Compound	Symmetry	Method	Remark	Result
VCr₃Mn₄	#47	r2SCAN	-	interband ε2 (0.5 eV) 14; interband ε2 (0.75 eV) 8.0; interband ε2 (1 eV) 9.2; interband ε2 (1.25 eV) 13; interband ε2 (1.5 eV) 18; interband ε2 (2 eV) 15
CaZnGa	P63/mmc	r2SCAN	-	permittivity at 633 nm (ε1) -8.8; permittivity at 633 nm (ε2) 21
TiNb₅Sb₂	#115	r2SCAN	-	mean Bader basin volume (Ti) 11.6 Å³; mean Bader basin volume (Nb) 17.3 Å³; mean Bader basin volume (Sb) 23.9 Å³
TlTbP₂Se₆	#4	r2SCAN+rVV10	-	mean Bader charge (Tl) 0.60 e; mean Bader charge (Tb) 1.89 e; mean Bader charge (P) 0.42 e; mean Bader charge (Se) -0.55 e
Ca2Sb2O2Se3	C2/m	r2SCAN + SOC	-	valence spin splitting 0.00 meV; valence spin splitting coefficient α 0.00 eV Å; conduction spin splitting 0.00 meV; conduction spin splitting coefficient α 0.00 eV Å
ordered Sr₀.₅Ca₀.₅Cu₂	#71	r2SCAN	-	states at the Fermi level 0.38 per eV per atom
Ca₁₄Si₁₉	#167	r2SCAN	metallic, and in good metals electrons carry most of the heat	bulk over shear modulus 1.46; longitudinal sound speed 6.89 km/s; transverse sound speed 4.13 km/s; mean sound speed 4.57 km/s; Debye temperature 482 K; minimum lattice thermal conductivity 1.1 W/(m K)
CaY₂In₉	#123	r2SCAN	-	shear modulus 27.0 GPa; Young's modulus 69.4 GPa; Poisson ratio 0.28; density 6.97 g/cm³; hydrostatic bulk modulus 53.6 GPa; universal anisotropy index 0.05
AuRhTe₂	#166	r2SCAN+rVV10	-	volume 26.5 Å³/atom
CaIrZnSn	C2/m	r2SCAN	-	reflectance (450 nm) 47 %; reflectance (550 nm) 47 %; reflectance (633 nm) 57 %; reflectance (650 nm) 58 %
rhombohedral K2Sn2O3	R-3m	r2SCAN	-	electron density of states mass 0.85 m_e; effective density of conduction states at 300 K 2e+19 per cm³; distance to the next conduction band 0.00 eV; hole mass 0.25 m_e; hole density of states mass 0.25 m_e; effective density of valence states at 300 K 3.1e+18 per cm³
C₂₆H₂₂Bi₂Br₆S₄	#2	r2SCAN+rVV10	-	electron mass within layers 0.99 m_e; electron density of states mass 2.6 m_e; effective density of conduction states at 300 K 1e+20 per cm³; distance to the next conduction band 0.17 eV; hole mass 7.2 m_e; hole mass within layers 4.8 m_e
C₈H₁₀ClN₃O₂	#2	r2SCAN	-	r2SCAN gap without the coupling 3.02 eV
γ-PdCl₂	-	r2SCAN+rVV10	-	gap slope with pressure -43.4 meV/GPa; theoretical gap slope with log volume 0.95 eV; theoretical least direct gap slope with log volume 0.43 eV; hydrostatic bulk modulus 21.8 GPa
Hf₈Co₃Cu	#21	r2SCAN	-	net moment 0.09 μB/atom
Sr2PtGe2	C2/m	r2SCAN	-	interband ε2 (3 eV) 7.2; interband ε2 (5 eV) 5.8